First-principles data

Crystal & Space group & Functional & Average volume per atom [A^3/atom] \\
\hline
Fe8Cr4Y & I4/mmm, No. 139 & DFT-PBE & 12.4 \\